Calculated properties

## NdZnSbO (space group #129)
HSE06 results
remark: 4f levels left out
calculated bandgap: 0.82 eV

## LaY2Pt9 (space group #166)
r²SCAN results
shear elastic modulus: 63 GPa
elastic modulus (E): 170 GPa